## TaNb2B6(10-13) surface (P6/mmm)
r2SCAN meta-GGA results
work function: 4.3 eV

## Zr2RhAu3 (P4mm)
r2SCAN meta-GGA results
enthalpy of formation: -0.7 eV/atom

## LaPd2Ga2(100) surface (P4/nmm)
r2SCAN meta-GGA results
E_surf: 1.2 J m⁻²

## Mg3ZnS4 (P-43m)
r2SCAN meta-GGA results
volume: 22 Å3/atom

## Au3AsSe4 (Pmn21)
r2SCAN meta-GGA results
volume: 25 Å3/atom

## Ca2Au4Ga3 (Cmce)
r2SCAN meta-GGA results
net magnetization: 0.0 Bohr magnetons per atom

## YMn2Ge2 (I4/mmm)
r2SCAN meta-GGA results
enthalpy of formation: -0.6 eV/atom

## BaSc2F8 (C2)
r2SCAN meta-GGA results
volume: 15 Å3/atom